With r2SCAN, we obtain for H_i in amorphous InGaZnO₄ with a low mass density of 5.53 g/cm³ (charge +1, as a hydroxyl whose O is bonded to Ga at 1.88 Å, Zn at 2.09 Å, Zn at 2.12 Å, with the next O 2.21 Å from H) (remark: a learned potential made the glass; this method's wavenumbers just missed their lab check) an O-H stretching vibration wavenumber without anharmonic correction of 3558 cm-1 and an O-H bond length of 0.976 Å.